Simulation summary

Q: What does r²SCAN give for CoNiAl2 (Fm-3m)?
A: The V/N is 11.7 Å³ per atom.

Q: What does r²SCAN+U+rVV10 give for Li13Cr5O18 (Cm)?
A: The V/N is 10.3 Å³ per atom.